Computed values

* germanium, monovacancy, at the measured lattice, charge -2, spin 1, about C3v symmetry, nucleus: Ge with 4 Ge at 2.45 to 2.51 Å, 2.51 Å from the atom with the most spin, mean of 6 alike: r2SCAN on HSE06 geometries (remark: the ground state is unsure; probably depends on the cell's size; sensitive to the k-mesh; rough, as it's sensitive to the k-mesh; the isotropic part lacks core polarization) isotropic ⁷³Ge hyperfine constant -7.65 MHz, uniaxial part (A∥ − A_iso)/2 of the Ge-73 hyperfine tensor -1.44 MHz